Formula	Symmetry	Functional	Result
monoclinic Si2PoSe3	No. 8	r2SCAN+rVV10	hole effective mass along a direction 17° from [10−1] 1.0 m₀; effective mass of holes in the b direction 1.4 m₀; hole effective mass along a direction 19° from [101] 4.2 m₀
monoclinic C12H8F2N2	No. 14	r2SCAN+rVV10	effective mass of holes in the b direction 2.8 m₀; a-axis hole mass mh,a 5.7 m₀